compound	symmetry	system	method	result
BaO$_{6}$RuV	#149	-	hybrid DFT (HSE06)	calculated band gap 2.27 eV
GeLiRhZr	#216	-	DFT (r2SCAN)	volume 15.1 Å³/atom
C$_{2}$O$_{6}$RbSb	#15	121Sb Mössbauer spectroscopy	DFT (r2SCAN)	isomer shift against InSb (Sb) -7.71 mm/s; quadrupole coupling (Sb) 12.98 mm/s; field gradient Vzz (Sb) -29.6 ×10²¹ V/m²; field gradient's asymmetry (Sb) 0.51
Rb2CuMnSe4	Fddd	-	hybrid DFT (HSE06)	calculated band gap 0.31 eV